At the r²SCAN level, the Mg-Pd-Sn compound MgPdSn in Pnma shows a D_calc of 6.57 g/cm³, a decomposition energy ΔEd (compound minus competing phases) of 36 meV per atom, a cohesive energy Ec of 3.54 eV per atom and a density of states at the Fermi energy of 0.31 per eV per atom.
According to r2SCAN+rVV10, GeBrF in Pna21 has a D_calc of 4.13 g/cm³, a decomposition energy ΔEd (compound minus competing phases) of 23 meV per atom and a cohesive energy Ec of 3.51 eV per atom.
At the r²SCAN level, Mn2ZnH in I-4m2 shows a D_calc of 6.43 g/cm³, a decomposition energy ΔEd (compound minus competing phases) of 1 meV per atom, a cohesive energy Ec of 2.65 eV per atom and a density of states at the Fermi energy of 0.31 per eV per atom.
At the r2SCAN+rVV10 level, Si(NH2)F3 in C2221 shows a D_calc of 3.00 g/cm³, a decomposition energy ΔEd (compound minus competing phases) of 41 meV per atom and a cohesive energy Ec of 4.54 eV per atom.
According to r²SCAN, GaAl2 in I4/mmm has a D_calc of 4.21 g/cm³, a decomposition energy ΔEd (compound minus competing phases) of 65 meV per atom, a cohesive energy Ec of 3.28 eV per atom and a density of states at the Fermi energy of 0.35 per eV per atom.
According to GGA-PBEsol, CaLu2PbPo2 in P-3m1 has a D_calc of 9.23 g/cm³ and a density of states at the Fermi energy of 0.15 per eV per atom.
At the r²SCAN level, strontium ruthenium arsenide (SrRu2As2) in I4/mmm shows a D_calc of 7.34 g/cm³, a decomposition energy ΔEd (compound minus competing phases) of -117 meV per atom, a cohesive energy Ec of 4.79 eV per atom and a density of states at the Fermi energy of 0.33 per eV per atom.
At the r²SCAN level, cesium yttrium zinc telluride (CsY3Zn4Te2) in P-3m1 shows a D_calc of 5.51 g/cm³, a decomposition energy ΔEd (compound minus competing phases) of 24 meV per atom, a cohesive energy Ec of 3.26 eV per atom and a density of states at the Fermi energy of 0.26 per eV per atom.
At the r2SCAN+rVV10 level, the Na-Y-Bi compound Na3YBi2 in Pmn21 shows a D_calc of 5.46 g/cm³, a decomposition energy ΔEd (compound minus competing phases) of 67 meV per atom and a cohesive energy Ec of 2.78 eV per atom.
At the r²SCAN level, cadmium tin fluoride (CdSnF6) in R-3 shows a D_calc of 4.76 g/cm³ and a decomposition energy ΔEd (compound minus competing phases) of -71 meV per atom.
At the r²SCAN level, strontium magnesium silicide (Sr2MgSi) in P4/nmm shows a D_calc of 2.83 g/cm³, a decomposition energy ΔEd (compound minus competing phases) of 45 meV per atom, a cohesive energy Ec of 2.83 eV per atom and a density of states at the Fermi energy of 0.44 per eV per atom.
At the r2SCAN+D4 level, BiThO3(IO3) in Pbca shows a D_calc of 8.31 g/cm³ and a decomposition energy ΔEd (compound minus competing phases) of 14 meV per atom.
According to r²SCAN, Na5Ir2(HF2)F10 in C2 (without spin polarization) has a D_calc of 4.62 g/cm³ and a cohesive energy Ec of 3.91 eV per atom.
At the optB86b-vdW level, SbSI in C2/m shows a D_calc of 4.82 g/cm³. When SbSI (phase not stated) is measured, the density is 5250 kg/m³ (273 K).
According to r²SCAN, the Li-Sc-Pd compound LiScPd3 in Cmmm has a D_calc of 8.08 g/cm³, a decomposition energy ΔEd (compound minus competing phases) of 24 meV per atom, a cohesive energy Ec of 4.31 eV per atom and a density of states at the Fermi energy of 0.26 per eV per atom.
According to DFT-LDA, the Hf-Ni-Bi compound Hf2Ni2Bi3 in R3m has a D_calc of 11.64 g/cm³ and a density of states at the Fermi energy of 0.32 per eV per atom.
According to r2SCAN+rVV10, Ba2AsI in R-3m has a D_calc of 4.80 g/cm³, a decomposition energy ΔEd (compound minus competing phases) of -69 meV per atom and a cohesive energy Ec of 4.00 eV per atom.
At the r²SCAN level, lithium beryllium silicide (Li4Be3Si2) in P-6m2 shows a D_calc of 1.65 g/cm³, a decomposition energy ΔEd (compound minus competing phases) of 261 meV per atom, a cohesive energy Ec of 2.94 eV per atom and a density of states at the Fermi energy of 0.20 per eV per atom.
According to r2SCAN+rVV10, the La-Tl-In compound La6TlIn in Fm-3m has a D_calc of 7.49 g/cm³, a decomposition energy ΔEd (compound minus competing phases) of 2 meV per atom, a cohesive energy Ec of 4.16 eV per atom and a density of states at the Fermi energy of 1.19 per eV per atom.
At the r²SCAN level, SrBeAsH in P3m1 shows a D_calc of 4.39 g/cm³.
At the r2SCAN+rVV10 level, GeIrSe in P21/c shows a D_calc of 10.67 g/cm³, a decomposition energy ΔEd (compound minus competing phases) of 65 meV per atom and a cohesive energy Ec of 5.23 eV per atom.
According to r2SCAN+rVV10, AgBrCl4 in I4/mcm has a D_calc of 3.81 g/cm³ and a cohesive energy Ec of 1.91 eV per atom.
According to r²SCAN, the Ho-Pd-Pb compound HoPdPb in P-62m has a D_calc of 11.85 g/cm³, a decomposition energy ΔEd (compound minus competing phases) of -39 meV per atom and a density of states at the Fermi energy of 0.36 per eV per atom.
According to r2SCAN+rVV10, AlSiCN in P3m1 has a D_calc of 3.18 g/cm³ and a cohesive energy Ec of 5.76 eV per atom.